First-principles data

- methylated a-SiO$_2$ representing SiOCH, with surface densities of 2.8 nm⁻² for Si-CH$_3$ and 1.4 nm⁻² for OH, reaction [C4H9O3P]H* + RuO4 → [C4H9O3P]ORuO2(OH)* at a full inhibitor layer of butylphosphonic acid (bound by BuPO3H2 + OH* → PC4H10O3* + H2O; 0.7 per nm²), surface cell area 1.45 nm², p = 10 Pa: transition-state theory on ωB97M-V//r2SCAN+rVV10 (remark: not checked against measurements; its electronic state is in doubt; one patch of a glass that a learned potential made; the slab may have a lower form; with estimated vibrations) log10(r$_{net}$ / s⁻¹) per site at 150 °C, competing reactions neglected -7.0, log10(r$_{net}$ / s⁻¹) per site at 250 °C, competing reactions neglected -5.5, log10(r$_{net}$ / s⁻¹) per site at 350 °C, competing reactions neglected -4.4